DFT results

At the HSE level, B4ON3F [#62] shows a theoretical energy band gap of 6.1 eV. At the r²SCAN+rVV10 level, LiInHfZrS6 [C2] shows a formation energy per atom of -1.5 eV/atom. At the r²SCAN level, Ti4AgGa7Al4 [Immm] shows a formation energy per atom of -0.4 eV/atom. At the r²SCAN level, a (100) slab of Y2C2Te [#12] shows a work function φ of 3.4 eV. At the r²SCAN level, Ga2ZnTa [#123] shows a formation energy per atom of -0.1 eV/atom. At the HSE06+D3 level, Cu3YSe3 [#62] shows a net magnetization of 0.0 μB/atom. At the r²SCAN level, Pt6ReGe [#225] shows a mean atomic volume of 15 Å³ per atom. According to HSEsol, barium titanium oxide (BaTiO3) [#2] has a theoretical direct band gap of 5.87 eV, a theoretical Eg (with SOC) of 5.82 eV, a density of 4.50 g/cc and an energy above the convex hull of competing phases of 91 meV per atom. When BaTiO3 (P4mm) is measured, the density is 5.9 g/cm³ (single crystal, given as specific gravity). When BaTiO3 (tetragonal, P4mm) is measured, the smallest direct gap is 3.05 eV (single crystal, 298 K, from k^2 extrapolation, optical absorption edge) and the band gap is 3.3 eV. At the r²SCAN level, Al2CoFe [#139] shows an elastic shear modulus of 111 GPa and a Young's modulus of elasticity of 269 GPa. According to r²SCAN, Zr3C2Sb2 [P-3m1] has a net magnetization of 0.0 μB/atom. At the r²SCAN level, Ta7Ni3O20 [#2] shows a bulk modulus K of 178 GPa. At the r²SCAN+rVV10 level, Sn3Ni4Zr4Sb [#215] shows a density of 7.92 g/cc, a cohesive energy (E_coh) of 5.50 eV/atom and a density of states at the Fermi energy of 0.269 per eV per atom. According to r²SCAN0, Hf7Al16SiO40 [#25] has a density of 5.67 g/cc and an energy above the convex hull of competing phases of 117 meV per atom. At the r²SCAN level, calcium orthoplumbate (Ca2PbO4) [#227] shows a formation energy per atom of -2.3 eV/atom. According to r²SCAN+U, Ni8La15SrO32 [#1] has a theoretical energy band gap of 0.7 eV. At the r²SCAN+rVV10 level, In2GeTe6 [C2/c] shows a bulk modulus K of 16 GPa. At the r²SCANh level, CuNa4Cl5 [#11] shows a net magnetization of 0.0 μB/atom. According to r²SCAN, a (20-21) slab of Mg3Nd6GeSe14 [#143] has a surface energy σ of 0.6 J/m². At the GGA-PBEsol level, Sr3Ga3Ge2NbO14 [#150] shows a formation energy per atom of -2.4 eV/atom. According to HSE, ZnAgF3 [#62] has a formation energy per atom of -1.9 eV/atom. According to r²SCAN+rVV10, a (0001) slab of cuprous phosphate (Cu3PO4) [#164] has an E_vac − E_CBM (semilocal DFT) of 4.35 eV and an ionization potential (semilocal DFT) of 4.99 eV. At the r²SCAN+rVV10 level, LiTiO(AsO4) [P21/c] shows a net magnetization of 0.0 μB/atom. According to r²SCAN+rVV10, a (110) slab of LiOH·H2O [#40] has a VBM depth below vacuum of 5.9 eV. According to r²SCAN, MgBeSi2As4 [I-4] has a density of 3.82 g/cc, an energy above the convex hull of competing phases of 47 meV per atom and a cohesive energy (E_coh) of 3.60 eV/atom. According to r²SCAN, a (0001) slab of Sn2Te3 [#166] has a work function φ of 4.9 eV. At the r²SCAN level, a (11-23) slab of Re3TaZr2 [#166] shows a work function φ of 4.2 eV. According to r²SCAN, the (001) surface of BeSiB2P4 [I-4] (remark: may be polar) has a surface energy σ of 1.7 J/m². At the r²SCAN level, a (10-10) slab of IrRe3ZrY [#186] shows a work function φ of 3.4 eV. According to r²SCAN, Sc3Lu3Gd10O24 [#2] has a formation energy per atom of -3.8 eV/atom. According to r²SCAN, the (001) surface of Zr2NiSi4Te2 [I4/mmm] (remark: on (001), next to Te and Zr) has a r2SCAN H2(g) dissociative chemisorption barrier of 2.06 eV and a r2SCAN saddle-point energy for H2 dissociation of 2.06 eV. At the r²SCAN level, Cu3La2Ba10O6N6 [#12] shows an E_surf for the lowest-energy termination of the most easily formed face of 0.30 J/m². According to G0W0 with spin-orbit coupling, Ca15Ge8SiO32 [#1] has a theoretical energy band gap of 5.0 eV.